| Formula | Symmetry | Method | Result |
|---|---|---|---|
| LiSr2Mg2N3 | P3m1 | r²SCAN | enthalpy of formation -0.72 eV per atom |
| rubidium ferrate | P-3m1 | r2SCAN+U | magnetization M 0.00 μ_B/atom |
| Zn2HfSe4 | Cccm | r2SCAN+rVV10 | density 7.05 g/cc; energy relative to the most stable decomposition products 299 meV/atom; E_coh per atom 3.82 eV per atom |
| Mo2Cl9 | P1 | r2SCAN+U+rVV10 | magnetization M 0.00 μ_B/atom |
| ZrNi4P2 | P42/mnm | r²SCAN | V/N 12.0 A^3/atom |
| NaLu2TaO4F4 | I-4 | r²SCAN | ε_∞ (r2SCAN) 3.09 |
| BaZnOTe | P2_1/m | HSEsol | computed smallest direct gap 2.97 eV; density 5.40 g/cc; energy relative to the most stable decomposition products 47 meV/atom |
| ScCu2Ge2 | I4/mmm | r²SCAN | density 6.74 g/cc; energy relative to the most stable decomposition products 43 meV/atom; E_coh per atom 4.32 eV per atom; N(E_F) 0.21 per eV per atom |